First-principles data

MACE-MPA-0 (machine-learned potential) run on AlIn₅Pt₃ in P3m1, trigonal finished: G_Hill = 24.35 GPa, Young's modulus E in the Hill approximation = 66.69 GPa, single-crystal elastic constant C11 = 120.2 GPa, single-crystal elastic constant C12 = 70.55 GPa, single-crystal elastic constant C13 = 64.66 GPa, single-crystal elastic constant C33 = 124.1 GPa
PET-OMat-S (machine-learned potential) run on Co₃Cr in R3̄m, rhombohedral finished: G_Hill = 93.64 GPa, Young's modulus E in the Hill approximation = 235.5 GPa, single-crystal elastic constant C11 = 309.9 GPa, single-crystal elastic constant C12 = 114.7 GPa, single-crystal elastic constant C13 = 57.40 GPa, single-crystal elastic constant C33 = 379.2 GPa